First-principles data

1. amorphous SiO2 with 4.1×10¹⁴ OH/cm², reaction [C2F3O2]* + HfCl4 → Cl* + [C2F3O2]HfCl3 at a full inhibitor layer of CF3COOH (bound by CF3COOH + OH* → C2O2F3* + H2O; 3.4 per nm²), in-plane cell area 1.45 nm², pressure of the gas 10 Pa: transition-state theory on HSE06-D3(BJ)//r²SCAN+rVV10 (remark: not checked against measurements; an unconfirmed saddle; one patch of a glass that a learned potential made; the slab has a lower form; with estimated vibrations) log10 of the first-order rate constant for reaction of the adsorbed species, in s⁻¹, at 250 °C -0.3